First-principles data

Compound  Space group  Functional  Result  expt.
CoBiO3  Pcca, #54  r²SCAN  calculated Eg (direct) 0.23 eV  -
CaI2  Pnnm, #58  HSE  calculated Eg (direct) 4.54 eV  -
Au4CuTlS3  Cc, #9  r²SCAN+rVV10  calculated Eg (direct) 0.81 eV  -
NaN3  P3_121, #152  PBE0  calculated Eg (direct) 6.78 eV; D_calc 1.94 g/cc  NaN3 (F5_1, trigonal, R-3m): density 1.846 g/cm³
Hf3Pb2Rb4O7  P-1, #2  r²SCAN+rVV10  calculated Eg (direct) 0.71 eV  -
NaKRbSb  F-43m, #216  HSE  calculated Eg (direct) 1.44 eV  -
AgHTeO3  P2_1, #4  r²SCANh  calculated Eg (direct) 3.54 eV; D_calc 5.43 g/cc; ΔE vs. competing phases 76 meV atom⁻¹  -
FeKOF2  Cm, #8  r²SCAN+U  calculated Eg (direct) 2.63 eV  -
LiPS3  C2/m, #12  HSE  calculated Eg (direct) 3.24 eV  -
CsCd(NO2)3  R3  HSE  calculated Eg (direct) 4.38 eV; D_calc 3.80 g/cc  -
Ca3La2Bi4  P-3m1  r²SCAN  calculated Eg (direct) 0.74 eV  -
MnTe  P-3m1  r²SCAN+rVV10  calculated Eg (direct) 1.80 eV  MnTe (NiAs type, P63/mmc): smallest direct gap 1.3 eV (approximate)
KAsO3  R-3, #148  r²SCAN  calculated Eg (direct) 4.34 eV  -
AlBeLi2NaS4  C2, #5  r²SCANh  calculated Eg (direct) 5.04 eV; D_calc 1.95 g/cc; ΔE vs. competing phases 50 meV atom⁻¹  -
V4HO5  C2, #5  HSE  calculated Eg (direct) 1.32 eV; D_calc 4.73 g/cc  -
CaLiSb  Pnma, #62  HSE  calculated Eg (direct) 1.21 eV  -